Calculated properties

- La4Mo3O12 (space group P-1): r2SCAN+U mean atomic volume 13.1 Å³/atom
- Mn2 Si2 Y1 (space group I4/mmm), (001) facet: r²SCAN (remark: on the Y side of (001), N next to Y, H to Si and Y) dissociative adsorption barrier of gas-phase NH3 (r2SCAN) 0.06 eV, r2SCAN E_act for NH3_ads dissociation 0.93 eV, E_TS(NH3 dissociation, r²SCAN) 0.06 eV, r2SCAN energy of NH3 fragments coadsorbed on neighboring sites -1.51 eV
- Mg24 O32 Pd1 V3 Zn4 (space group I4/mmm): r2SCAN+U mean atomic volume 9.6 Å³/atom
- Ag3 Lu1 S6 Sb2 (space group R-3): r2SCAN+rVV10 heat of formation -0.61 eV/atom
- Cu1 P1 S1 (space group Pna21): r²SCAN magnetic moment 0.00 μB/atom
- alpha-strontium metasilicate (space group C2/c), H in an interstitial position (H_i): derived from HSE06, and from the study of a defect (r2SCAN, against HSE06's band edges) E_form(H⁺) at the H donor level 2.17 eV
- Ca3 Cd1 O5 Sr1 (space group R3m): r²SCAN bulk elastic modulus 116 GPa
- Ga1 Ir5 Ta4 (space group P2/m): r²SCAN mean atomic volume 15.6 Å³/atom
- In5 Pt3 (space group I4/mmm): r²SCAN magnetic moment 0.00 μB/atom
- Lu6 Mg1 Pt7 (space group R-3), (41-50) facet: r²SCAN E_surf 1.33 J m⁻²
- Ag3VTe4 (space group P-43m), (100) surface: r²SCAN (remark: may be polar) E_surf 0.34 J m⁻²
- BaLu2O4 (space group Cmcm): r²SCAN ρ_calc 8.72 g/cm3, ΔE vs. competing phases 45 meV atom⁻¹, cohesive energy 6.68 eV/atom
- ordered Na0.5Li0.5InTe2 (space group R-3m): the study of doping limits (r2SCAN+rVV10, against HSE06's band edges) p-type doping limit relative to the valence band maximum 0.35 eV, n-type dopability limit below the conduction-band minimum (CBM) -0.55 eV
- Co-talc (Co3Si4O10(OH)2) (space group P-1): r2SCAN+U+rVV10 mean atomic volume 10.7 Å³/atom
- BiInO4 (space group P2/c): HSE06 calculated band gap E_g 1.18 eV
- Ba4Y3H17 (space group R-3): HSE06 calculated lowest direct bandgap 3.89 eV, calculated energy gap including spin-orbit interaction 3.89 eV
- ZnP2 (space group P41212): derived from a search for surface states (r2SCAN) semi-local surface gap normalised to the bulk value, E_g,surf/E_g,bulk 100 %
- Cu3 O19 Pa7 (space group P63/m), (10-12) facet: r²SCAN (remark: may be polar) E_surf 1.14 J m⁻²
- Pd1 Sb2 Sc2 (space group R3m), H in an interstitial position (H_i): r2SCAN+rVV10 binding energy (BE) of one additional H atom -0.79 eV, lattice volume expansion due to a single hydrogen interstitial 0.9 Å³, M_tot(host cell + one H atom) − M_tot(host cell) 0.00 μ_B
- Cu1 F4 Sr1 (space group Pnma): r2SCAN+rVV10 modulus of rigidity 22 GPa, Young modulus 59 GPa
- B1 Fe11 Y1 (space group P4/nmm): r²SCAN maximum local magnetic moment 2.81 μ_B, magnetization 2.00 T, abs((N_↑ − N_↓)/(N_↑ + N_↓)) at E_F 55 %, E(lowest non-FM order) − E(FM) 45 meV per magnetic atom
- Ba4 Cu5 La2 O14 Ta1 (space group P4/mbm): GGA-PBEsol modulus of rigidity 53 GPa, Young modulus 136 GPa
- Cu2 Ni2 Sn1 Zn3 (space group P63/mmc), (0001) facet: r²SCAN r²SCAN adsorption energy E_ads of molecularly adsorbed H2 -0.38 eV
- wurtzite beryllium selenide: r2SCAN+rVV10, without spin-orbit coupling, averaged at 300 K, over all directions average hole effective mass 0.81 m_e
- As4 C6 Zr9 (space group P-3m1): r²SCAN heat of formation -1.00 eV/atom
- O6 Ru2 Ta1 (space group P42/mnm): r²SCAN heat of formation -1.87 eV/atom
- BaRuO3 (space group P-6m2): r²SCAN heat of formation -2.02 eV/atom
- PdPtBi2Sb2 (space group P21), (010) surface: r²SCAN E_surf 0.63 J m⁻²
- Cs1 Cu1 Sc2 Se4 (space group Cmcm), (130) facet: r2SCAN+rVV10 E_surf 0.45 J m⁻²
- As4 Si2 Zr3 (space group P4/nmm), pair: As Si: a learned potential, in random cells that it relaxed and DFT didn't E_ord (MLIP energies, cells relaxed with the MLIP and not DFT) 90 meV atom⁻¹
- Ta (space group Im-3m), (110) surface: RPBE (remark: on (110)) activation barrier E_a for dissociating gaseous N2 on the surface, calculated with the RPBE functional 0.09 eV, RPBE energy barrier for N2 dissociation from the molecularly adsorbed state 0.75 eV, RPBE dissociative adsorption energy of N2 (adjacent fragments) -3.77 eV
- Bi5 Br4 I4 O8 Y3 (space group Cmm2): r2SCAN+rVV10 modulus of rigidity 25 GPa, Young modulus 63 GPa